DFT results

Task: estimate the r2SCAN on HSE06 geometries result for Ta_{Hf}-Al_{Hf} in HfZrO4 (#7) (polar orthorhombic phase, Hf and Zr in alternate (001) planes, charge +1, spin 1/2, about C1 symmetry, nucleus: Zr with 7 O at 2.01 to 2.37 Å, 2.37 Å from the atom with the most spin).
Answer: quadrupole interaction constant eQV_zz/h for zirconium-91 -47.3 MHz and atomic spin population (Voronoi partitioning) -0.007 electrons

Q: What does DD-PBE0 on HSE06 geometries give for Y_{Zr}-C_{O} in baddeleyite (ZrO2) (charge +2, spin 1/2, on the O site with 3 Zr at a mean 2.09 Å, about C1 symmetry, nucleus: Zr with 6 O at 2.07 to 2.24 Å and 1 C at 2.31 Å, 2.31 Å from the atom with the most spin)?
A: The quadrupole interaction constant eQV_zz/h for zirconium-91 is 37.1 MHz and the atomic spin population (Voronoi partitioning) is 0.117 electrons.